First-principles data

At the MACE-MPA-0 (machine-learned potential) level, rhombohedral Pb3Hg2SeTe4 in R-3m shows a volume of 31.7 Å³/atom.